Computed values

A substitutional Zr impurity at the Y site in C15 YCo$_{2}$ (1 out of 8) was studied in PBEsol, where its electronic density of states near the Fermi level (within about 0.4 eV) equals 1.265 states/eV per atom, its spin polarisation near the Fermi level equals -39.39 %, its net spin magnetization integrated over the cell equals 10.78 Bohr magnetons and its maximum atom-resolved spin moment equals 0.846 Bohr magnetons.